Q: What does DFT (PBEsol) give for Au<sub>4</sub>Ga<sub>3</sub>Pb<sub>3</sub> [P3m1] (remark: without LO-TO splitting)?
A: The top optical phonon is 168 cm⁻¹.

Q: What does DFT (PBEsol) give for SeSnTi [P4/nmm]?
A: The energy of formation is -0.58 eV per atom.